{"compound": "trimolybdenum silicide (Mo₃Si)", "space_group": "Pm-3n, cubic", "system": "Ni_Mo center, Δμ_i ≤ 0 and vacancy E_f ≥ 0 as the only bounds on the rich limits, no limits from other compounds", "method": "optB86b-vdW on r2SCAN geometries", "remark": "not checked against measurements", "solution energy (Mo-rich, Ni from bulk Ni) [eV]": 1.20, "solution energy (Si-rich, Ni from bulk Ni) [eV]": 0.79}
{"compound": "a-Ga-Zn-O (cation ratio Ga:Zn = 1:5)", "system": "Zn atom (bonded to 3 O; to 4 O without the defect; 2.60 Å from the defect) at an O vacancy (charge 0; the missing O was bonded to 5 Zn; nearest metals Zn at 1.9 Å, Zn at 2.0 Å, Zn at 2.1 Å, Zn at 2.4 Å and Zn at 2.6 Å)", "method": "HSE06 on r2SCAN geometries", "remark": "such values missed their lab check; a learned potential made the glass", "quadrupole coupling C_Q of ⁶⁷Zn [MHz]": 50.6}
{"compound": "ordered Hf₀.₅Zr₀.₅O₂", "space_group": "P-1, triclinic", "system": "Pt_Hf center, ordered alloy, chemical potentials referenced to the elemental phases", "method": "HSE06", "remark": "a hybrid suits this metal reservoir poorly; not checked against measurements", "formation energy with Fermi level at valence band top (charge -4) [eV]": 25.79}
{"compound": "interstitial hydrogen in amorphous indium tungsten oxide (In:W = 5:1)", "system": "model 5 (165 atoms/cell)", "method": "HSE06 (relaxed in HSE06)", "remark": "a learned potential made the glass; the activation energy is too high, to judge by measurements on In-Ga-Zn oxides", "long-range migration barrier from the deepest site (charge +1) [eV]": 1.06}